When a (010) slab of CaAl2O4 (monocalcium aluminate) [P21/m, no. 11] (5.7 Å thick film) is calculated with HSEsol, the IP is 6.43 eV.

We ran r²SCAN on OsMgO4 [P2/c, no. 13] (remark: doubtful) and found that its formation energy per atom is -1.68 eV per atom.

When Zr2ScN3(10-10) surface [P-3m1, no. 164] (11.1 Å thick film) is calculated with HSE, the computed energy band gap is 0.00 eV.

We ran HISS on GaBiO3 [R-3, no. 148] (remark: doubtful) and found that its harmonic mean of the directional hole effective masses is 1.376 m0.

We ran mTASK on the (010) surface of FrAgS [Cmcm] (13.7 Å film) (remark: doubtful) and found that its computed min. direct gap is 3.345 eV.

We ran GGA-PBEsol on V(Tl)^0 in ZrCdTlF7 [Cmcm, no. 63] (simulation box of 40 atoms) and found that its computed widest gap in the density of states around EF is 4.313 eV and its computed electronic gap between occupied and empty levels is 0.167 eV.

We ran r²SCAN on Na(Zr) (site 1 of 2) in TaZr4Hf3N8 [R-3m, no. 166] (sublattice concentration 1/8) and found that its substitution energy is 1.05 eV.

When a neutral Co vacancy in Hf2CoNiSi2 [R3m] (24-atom cell) is calculated with r²SCAN, the average outward displacement of the defect's nearest neighbors is -0.037 Å and the displacement d_max of the most displaced host atom is 0.221 Å.